DFT results

* alpha-molybdenum monoboride, at 6 GPa: hybrid DFT (HSE06) calculated band gap 0.0 eV; vs measured: MoB (α, I41/amd) at ambient pressure: band gap 0 eV (metallic, no gap)
* C10H12N2O8S2 (P-1), at 0.5 GPa: rVV10 lowest optical phonon frequency at Γ (imaginary shown as negative) 55.69 1/cm
* CrPd2O6 (chromium palladium oxide) (C2/m), spins ferromagnetic: r2SCAN+rVV10 maximum local spin moment 2.222 μ_B
* Pb4SiGe3 (Pmm2): DFT-PBEsol calculated band gap 0.0 eV
* LaY3Si4 (lanthanum yttrium silicide) (Cm), Cm order with 44% unlike pairs: MS0 (remark: doubtful: it includes the strain energy of another functional's geometry) total energy with respect to the Amm2 configuration with 39% unlike-atom pairs -7.178 meV per atom
* NbWNi2Rh2 (Imm2): DFT (r2SCAN) heat of formation -0.1 eV/atom
* strontium zirconium trioxide (R-3c): MACE-MPA-0 (machine-learned potential) heat of formation -3.4 eV/atom; vs measured: SrZrO3 (Pnma): formation enthalpy -1767.3 kJ/mol, or -3.6634 eV/atom (298 K)
* TlHO (P-1): rev-vdW-DF2 heat of formation -0.3 eV/atom; vs measured: TlHO (phase not stated): formation enthalpy -56.9 kcal/mol (298 K)
* Ti2Cu3 (P4/nmm): r2SCAN+D3(BJ) net spin moment 0.1 μ_B/atom
* Sc6In2N (Fm-3m): DFT-PBEsol heat of formation -0.8 eV/atom
* NbWMoS6 (niobium tungsten molybdenum sulfide) (P3m1): GFN1-xTB (tight binding) (remark: doubtful: it relaxed to a cell whose proportions differ from the given one's by over 8%) incompressibility 57 GPa
* InAl5As3P3 (P3m1), at 1.5 GPa: DFT (r2SCAN) calculated direct band gap 1.786 eV